{"formula": "Cu3TaAs2I2", "sg": "Cmm2, #35", "xc": "r²SCAN", "orientationally averaged effective hole mass (harmonic average) [m_e]": 0.437}
{"formula": "ordered Ge0.75Si0.25O2", "sg": "C2/m, #12", "case": "uniaxial strain ∥ [100]: -2.4%", "xc": "GGA-PBEsol", "cell length a [Å]": 8.500, "length of lattice vector b [Å]": 5.685, "lattice constant c [Å]": 4.420, "crystallographic density Dx [g/cm^3]": 5.814, "⟨dNN⟩ [Å]": 1.822, "minimum first-shell coordination distance d_min of Si [Å]": 1.784}
{"formula": "Na6CSe", "sg": "P-6m2, #187", "xc": "GGA-PBEsol", "E_f [eV atom⁻¹]": 0.15}
{"formula": "PtPdNi2", "sg": "C2/m, #12", "case": "uniaxial strain ∥ [100]: +2%", "xc": "GGA-PBEsol", "cell length a [Å]": 8.659, "length of lattice vector b [Å]": 2.657, "lattice constant c [Å]": 4.591, "crystallographic density Dx [g/cm^3]": 13.41, "⟨dNN⟩ [Å]": 2.604, "minimum first-shell coordination distance d_min of Pd [Å]": 2.628}
{"formula": "ditungsten nitride", "sg": "P-31m, #162", "xc": "PW91", "remark": "doubtful", "density of states N(E) averaged over approximately EF ± 0.2 eV [states/eV per atom]": 0.520}
{"formula": "titanium orthosilicate", "sg": "Cmmm, #65", "case": "same cell size and shape as SnSiO4", "xc": "GW (G0W0@PBE)", "theoretical VBM–CBM gap [eV]": 2.63}
{"formula": "NbTiGe2", "sg": "Cmmm, #65", "xc": "GGA-PBE", "crystallographic density Dx [g/cm^3]": 7.141, "⟨dNN⟩ [Å]": 2.625, "cell length a [Å]": 3.639, "length of lattice vector b [Å]": 4.769, "lattice constant c [Å]": 7.665, "mean distance between the niobium site and the 12 closest atoms [Å]": 2.922}
{"formula": "ordered TaSi0.75Ge0.25", "sg": "Pmmm, #47", "xc": "GGA-PBEsol", "lowest optical phonon frequency at Γ (imaginary shown as negative) [cm-1]": -97.87}
{"formula": "CuZn2O3", "sg": "P3m1", "xc": "GGA-PBE", "crystallographic density Dx [g/cm^3]": 5.495, "⟨dNN⟩ [Å]": 1.981, "cell length a [Å]": 3.257, "lattice constant c [Å]": 15.95, "mean distance between the copper site and the 4 closest atoms [Å]": 1.991}
{"formula": "WCr3O12", "sg": "Pm, #6", "case": "under biaxial strain of +3% in the (001) plane, other dimensions fixed", "xc": "rVV10", "⟨dNN⟩ [Å]": 1.698, "minimum first-shell coordination distance d_min of W [Å]": 1.721, "maximum distance from W to its first-shell neighbors [Å]": 1.944}
{"formula": "Zr4Nb2C3N3", "sg": "P-3m1, #164", "case": "uniaxial strain ∥ [11-20]: +3.6%", "xc": "GGA-PBEsol", "average transverse strain [%]": -0.869}
{"formula": "BaAlPb", "sg": "P-6m2, #187", "xc": "PET-MAD-S 1.6 (machine-learned potential)", "GH [GPa]": 24.28, "polycrystalline Young's modulus (Hill) [GPa]": 59.47, "elastic stiffness c11 [GPa]": 73.58, "elastic stiffness c12 [GPa]": 24.14, "elastic stiffness c13 [GPa]": 18.32, "elastic stiffness c33 [GPa]": 58.31}
{"formula": "copper gallium telluride", "sg": "P4/mmm, #123", "xc": "PET-MAD-S 1.6 (machine-learned potential)", "ΘD (elastic) [K]": 233.6, "measured": "CuGaTe2 (chalcopyrite, I-42d): Debye temperature 183 K"}
{"formula": "Hf4S2Se3Te3", "sg": "P3m1, #156", "case": "uniaxial [1-100] strain of +2%, laterally clamped", "xc": "PBE+D3(BJ)", "theoretical VBM–CBM gap [eV]": 0.00}
{"formula": "GeInSbTe4", "case": "sheet, same cell size and shape as GeBiSbTe4", "xc": "DFT-LDA", "effective mass of electrons [m_e]": 0.24}
{"formula": "ScAlPAs", "sg": "Pmm2, #25", "xc": "GGA-PBEsol", "theoretical direct band gap [eV]": 1.248}